r²SCAN+U and HSE06 gives CoO₄P (Pnma) a highest polar longitudinal frequency of 1225 cm-1.
r²SCAN+U and HSE06 gives FeSbO4 (Cmmm) a highest polar longitudinal frequency of 794 cm-1.
r²SCAN and r²SCAN+rVV10 gives WSeS (P-3m1) a highest polar longitudinal frequency of 429 cm-1.
DFT-r2SCAN gives SrAu2O4 (I41/a) a highest polar longitudinal frequency of 674 cm-1.
r²SCAN and r²SCAN+rVV10 predicts that Sr5P3F (P63/mcm) (remark: has imaginary modes) has a highest polar longitudinal frequency of 311 cm-1.
r²SCAN and r²SCAN+rVV10 gives Mo₂Se₄Te₂W (P3m1) a highest polar longitudinal frequency of 347 cm-1.
DFT-r2SCAN predicts that Ca₂GaNbO₆ (C2/m) has a highest polar longitudinal frequency of 788 cm-1.
DFT-r2SCAN gives CaCd2P2 (P-3m1) a highest polar longitudinal frequency of 309 cm-1.
DFT-r2SCAN gives F₁₃Hf₂Na₅ (C2/m) a highest polar longitudinal frequency of 596 cm-1.
DFT-r2SCAN gives B₂O₂₅S₆Zn₄ (P-3) a highest polar longitudinal frequency of 1477 cm-1.
DFT-r2SCAN predicts that CaO₄Y₂ (Fd-3m) has a highest polar longitudinal frequency of 588 cm-1.
DFT-r2SCAN gives BaSn(AsO4)2 (P-3) a highest polar longitudinal frequency of 925 cm-1.
DFT-r2SCAN gives ordered CaSe₀.₂S₀.₈ (C2/m) a highest polar longitudinal frequency of 338 cm-1.
r²SCAN+U+rVV10 and HSE06 predicts that Cl₁₀CoW₂ (Cc) has a highest polar longitudinal frequency of 387 cm-1.
DFT-r2SCAN predicts that Cs2S2O8 (P21/c) has a highest polar longitudinal frequency of 1324 cm-1.
DFT-r2SCAN predicts that CaK₂O₇V₂ (P-1) has a highest polar longitudinal frequency of 983 cm-1.
r²SCAN and r²SCAN+rVV10 gives LaNO₄ (Pcca) a highest polar longitudinal frequency of 1635 cm-1.
DFT-r2SCAN predicts that wolframite-type MgMoO4 (P2/c) has a highest polar longitudinal frequency of 923 cm-1.
DFT-r2SCAN gives LiHC₂O₂ (P-1) a highest polar longitudinal frequency of 3177 cm-1.
DFT-r2SCAN gives KBrO3 (R3m) a highest polar longitudinal frequency of 840 cm-1.
r²SCAN and HSE06 predicts that Fe₂KS₃ (Cmcm) has a highest polar longitudinal frequency of 418 cm-1.
DFT-r2SCAN predicts that Y4Al4O11 (Pm) has a highest polar longitudinal frequency of 750 cm-1.
DFT-r2SCAN gives C₂F₃LiN₄Pr₂ (C2/c) a highest polar longitudinal frequency of 2197 cm-1.
DFT-r2SCAN gives Ga₂SeSi (I-42d) a highest polar longitudinal frequency of 416 cm-1.